compound & space group & method & remark & result \\
\hline
Al3PdY & Pnma, orthorhombic & DFT (r2SCAN) & - & mean Y Bader volume 17.2 Å^3; mean Pd Bader volume 32.8 Å^3; mean Al Bader volume 14.6 Å^3 \\
GaAu2Sc3 & P4/mmm, tetragonal & DFT (r2SCAN) & - & Sc 3d orbital occupancy per atom 1.9; E_F-referenced center of mass of the occupied Sc 3d partial DOS -2.32 eV; Au 5d orbital occupancy per atom 9.6; E_F-referenced center of mass of the occupied Au 5d partial DOS -5.24 eV; Ga 4s orbital occupancy per atom 1.3; E_F-referenced center of mass of the occupied Ga 4s partial DOS -6.66 eV \\
Cu2RhO6Se & C2/c, monoclinic & DFT (r2SCAN) & - & copper site moment 0.34 Bohr magnetons; rhodium site moment 0.06 Bohr magnetons \\
Pt4RhRu & P4/mmm, tetragonal & DFT (r2SCAN) & - & average Ru Bader charge 0.42 e; average Rh Bader charge 0.25 e; average Pt Bader charge -0.17 e \\
Ca2Ir4AlSi3 & P-4m2 & DFT (r2SCAN) & - & enthalpy of formation -0.98 eV per atom \\
Tl2InUI6 & R3 & r²SCAN+U & - & effective density of states in the valence band at 300 K 6.2e+19 per cm³; separation of the two highest valence bands in the VBM spin channel 0.04 eV; energy spacing ΔE between the α- and β-spin valence-band tops 0.67 eV \\
sodium iron trifluoride & Pnma, orthorhombic & r²SCAN+U & - & band-gap shift per unit pressure 29.7 meV/GPa; calculated volumetric deformation potential of the energy gap -2.09 eV; calculated direct-gap volume deformation potential a_V -2.09 eV; volume dependence of the magnetic moment, ∂ln m/∂ln V 0.04; K 70.3 GPa \\
BiSnRh & F-43m, cubic & DFT (r2SCAN) & - & electronic DOS at the Fermi energy 0.58 per eV per atom \\
Sc6AsSe2S3 & C2/m, monoclinic & DFT (r2SCAN) & - & hyperbolic bandwidth 0.00 eV; average interband ε₂ between 800 and 2500 nm 20 \\
Ir5CoV6 & C2/m, monoclinic & DFT (r2SCAN) & - & zz component of the Co electric-field-gradient tensor in its principal axis system -1.81 ×10²¹ V/m²; (V_xx − V_yy)/V_zz at the Co site 0.66; unsigned quadrupole coupling constant (QCC) of Co 18.4 MHz; maximum cobalt nuclear quadrupole resonance (NQR) frequency 3.76 MHz \\
ordered Zr3In0.75Ga0.25 & P4/mmm, tetragonal & DFT (r2SCAN) & - & lightness (L*) 80; a* value -2; yellowness (b*) 2; chroma in the CIE L*a*b* colour space 2 \\
Au3Pd4Mg2 & C2/m, monoclinic & DFT (r2SCAN) & - & real relative permittivity (n² − k²) at 633 nm -7.1; imaginary relative permittivity (2nk) at 633 nm 17 \\
Ga2PdSc5 & I4/mcm, tetragonal & DFT (r2SCAN) & - & zz component of the Pd electric-field-gradient tensor in its principal axis system -3.34 ×10²¹ V/m²; (V_xx − V_yy)/V_zz at the Pd site 0.00; unsigned quadrupole coupling constant (QCC) of Pd 53.3 MHz; maximum palladium nuclear quadrupole resonance (NQR) frequency 16.0 MHz; zz component of the Ga electric-field-gradient tensor in its principal axis system -3.64 ×10²¹ V/m²; (V_xx − V_yy)/V_zz at the Ga site 0.97 \\
Bi4Pt4Ba3 & P-1, triclinic & r²SCAN+rVV10 & - & Ba 5p orbital occupancy per atom 6.0; E_F-referenced center of mass of the occupied Ba 5p partial DOS -13.66 eV; Pt 5d orbital occupancy per atom 9.3; E_F-referenced center of mass of the occupied Pt 5d partial DOS -2.87 eV; Bi 6s orbital occupancy per atom 1.8; E_F-referenced center of mass of the occupied Bi 6s partial DOS -11.20 eV \\
Ta3TiS6 & P6322, hexagonal & DFT (r2SCAN) & - & titanium site moment 0.81 Bohr magnetons \\
Zn3PdSr2Ge4 & P-4m2, tetragonal & DFT (r2SCAN) & - & bulk elastic modulus 70 GPa \\
ZnRhTb & Pnma, orthorhombic & DFT (r2SCAN) & - & average Tb Bader charge 1.50 e; average Rh Bader charge -1.42 e; average Zn Bader charge -0.08 e \\
AlCr3O6 & P-3m1 & r²SCAN+U & - & Al 3p orbital occupancy per atom 0.6; mean energy of the filled aluminum 3p states measured from the valence band edge -6.40 eV; Cr 3d orbital occupancy per atom 4.1; mean energy of the filled chromium 3d states measured from the valence band edge -3.36 eV; O 2p orbital occupancy per atom 5.0; mean energy of the filled oxygen 2p states measured from the valence band edge -5.00 eV \\
ZrSc4O & C2/c, monoclinic & DFT (r2SCAN) & metallic, and in good metals electrons carry most of the heat & ratio of bulk modulus to shear modulus 1.76; compressional wave velocity 6.09 km/s; sound velocity v_T (shear mode) 3.47 km/s; mean sound speed 3.85 km/s; Debye temperature 423 K; minimum lattice thermal conductivity κ_min 0.99 W/mK \\
InRh2Ba3 & P21/c, monoclinic & DFT (r2SCAN) & - & worst-axis resistivity scaling figure of merit ρ_0 × λ 89.7 ×10⁻¹⁶ Ω m² \\
BaCaSi2 & Pmc21 & DFT (r2SCAN) & - & real relative permittivity (n² − k²) at 633 nm 9.6; imaginary relative permittivity (2nk) at 633 nm 14 \\
Au4MgY3 & R-3m, rhombohedral & DFT (r2SCAN) & - & bulk elastic modulus 87 GPa \\
Y3PrS6 & P21/m, monoclinic & r²SCAN shifted to the HSE06 gap & - & refractive index for 589 nm light polarised at an angle of 4° to the a-axis 2.62; refractive index n along [010] at λ = 589 nm 2.65; refractive index at 589 nm nearly normal to the ab plane 2.66 \\
Co2Mg4Sc5 & Pbam, orthorhombic & DFT (r2SCAN) & - & maximum spin moment within an atomic sphere 1.13 Bohr magnetons; ΔE (lowest non-altermagnetic order minus lowest altermagnetic order) -7.8 meV per magnetic atom \\